DFT results

1. Ru (P63/mmc, No. 194), Cu randomly substituted for Ru, 12.0 per 100 lattice sites: r²SCAN on PBEsol geometries g(E_F), electronic density of states per atom at the Fermi level 0.83 states/(eV atom)
2. wurtzite ZnO, point defect N_O, neutral, 1 unpaired electron, averaged over directions: PBEsol (partly with r²SCAN force constants) + T-matrix and Boltzmann transport (remark: the same calculation in r2SCAN missed its lab check; leaves out scattering by the defect's spin or reorientation; the change in the bonds probably reaches beyond the atoms calculated; sensitive to a small gap between the defect's levels) defect concentration for a 10% reduction in lattice thermal conductivity at 300 K 9.4e+19 per cm³
3. perovskite BaZrO3:Sn (2 Sn_Zr per 8 f.u.), one quasi-random cell, stress-free, space group P4/mmm: DD-PBE0 on r²SCAN+rVV10 geometries (remark: not checked against measurements; its symmetry isn't settled) calculated electronic band gap 5.27 eV
4. hydrogenated a-Si containing 10 atomic percent hydrogen (represented by H12Si108), reaction Si-H + HBr → Si-Br + H2 of one molecule with one Si-H bond, at one 1.49 Å bond picked for a low transition state, with the attacked Si bonded to H at 1.49, Si at 2.32, Si at 2.32 and Si at 2.35 Å, and the leaving H to 1 Si, with the molecule beside it, before it reacts: r²SCAN+rVV10 (remark: a learned potential made the glass) Si–H distance for the scissile bond (attacked to departing atom) 1.49 angstrom, separation between the Si under attack and the incoming molecule's Br 3.94 angstrom, Br–H distance (Br from the molecule, H the transferred atom) 1.49 angstrom, interatomic distance from the departing H to the transferring H 2.30 angstrom
5. monoclinic ZrO2 (P21/c), Ge on Zr's site next to Mg on Zr's site, charge -1, spin 1/2, about C1 symmetry, nucleus: Zr with 7 O at 2.09 to 2.21 Å, 3.12 Å from the atom with the most spin: DD-PBE0 on HSE06 geometries (remark: this charge is never the stable one; the isotropic part is numerically unsure by about 3 MHz; the isotropic part lacks core polarization) a_iso(⁹¹Zr) 5.46 MHz
6. dissociative step C2H2* → 2 CH* on the Si-terminated Mo3Si(110) slab precovered to 11.8 N nm⁻², 1.35 nm² cell: optB88-vdW//rev-vdW-DF2 (remark: the same calculation in rev-vdW-DF2 missed its lab check on clean surfaces' barriers; the layer has a lower arrangement that the search missed; the surface itself rearranges; the layer rearranges into a lower form than its reference; may include a further rebuilding of the surface; any barrier to entering the layer is left out) transition-state energy referenced to the vapor-phase reactant -0.89 eV
7. HF2⁻-mediated Si–Ge bond scission in the SiGe model cluster SiH2(GeH3)-GeH3 in water, 4 further explicit waters, etchant at 1 mol/L, associative path: B3LYP-D4/C-PCM (remark: this method missed its lab check; ωB97M-V's barriers for Ge and SiGe are far above those from measured etch rates) free-energy increase ΔG at 25 °C between the two states identified by ωB97M-V as setting the barrier 101.3 kJ mol⁻¹
8. BN in the cubic F-43m structure with 3.12% of the B atoms replaced by Cd (2.7×10²¹ cm⁻³), periodic array of neutral dopants, at the undoped r2SCAN lattice, no spin-orbit coupling: LAK on r²SCAN geometries (remark: not checked against measurements) spin magnetic moment per dopant atom 1 μB, μ(Cd) 0.15 μB, spin moment on the atoms adjacent to Cd 0.47 μB
9. a-GaZnO (Ga:Zn = 2:1), Zn atom (bonded to 4 O and 1 H; to 4 O without the defect; 2.16 Å from the defect) at interstitial H (charge -1; as H on metal; nearest metals Ga at 1.5 Å, Zn at 2.2 Å, Ga at 2.7 Å, Ga at 3.2 Å and Zn at 3.7 Å): DFT-r2SCAN (remark: such values missed their lab check; a learned potential made the glass; usually not the lowest form at this charge) nuclear quadrupole coupling constant C_Q of ⁶⁷Zn -18.1 MHz, η_Q 0.89
10. silicon-rich hydrogenated amorphous silicon nitride (SiN:H) with 13% H (modelled as Si52N56H16), one H2 molecule: PBE0-D3(BJ) on r²SCAN+rVV10 geometries (remark: not checked against measurements; the glass is a bond-switching model) dissolution energy at the most favourable site (referenced to the free gas, negative for binding, 5-cell median) -0.16 eV
11. gold (111) surface, bare before adsorption, with 10.3 × 10¹⁴ O atoms/cm² adsorbed, reaction 1/2 O2(g) → O(surface), 0.87 nm² cell: rev-vdW-DF2//r²SCAN+rVV10 (remark: r2SCAN+rVV10 missed its lab check; a rebuilt layer, which a real surface needn't reach) mean energy of reaction for building up this coverage from zero -0.17 eV, average reaction energy from 6.9 per nm² to this coverage -0.19 eV
12. Mo3Al (Pm-3n, No. 223), vacancy-mediated migration of gallium, starting from Ga on Mo's site and a vacancy of Mo, whose lowest pair has Ga moved to Al's site, rich limits set by the pure elements or spontaneous vacancies, ignoring other compounds: optB86b-vdW on r²SCAN geometries (remark: the same calculation in r2SCAN missed its lab check; an upper bound; diffusion in real samples may be far faster) activation energy of diffusion with equilibrium vacancies, Mo-rich 5.33 eV, activation energy of diffusion with equilibrium vacancies, Al-rich 5.03 eV